{"compound": "niobium indium carbide MAX phase", "method": "DFT-r2SCAN", "phonon energy below which half of the resistivity at 77 K lies [meV]": 20}
{"compound": "SnTiGeO₆", "space_group": "P3̄1c, #163", "method": "DFT-r2SCAN", "mean phonon frequency (Ti) [cm-1]": 318, "mean phonon frequency (Sn) [cm-1]": 195, "mean phonon frequency (Ge) [cm-1]": 272, "mean phonon frequency (O) [cm-1]": 484}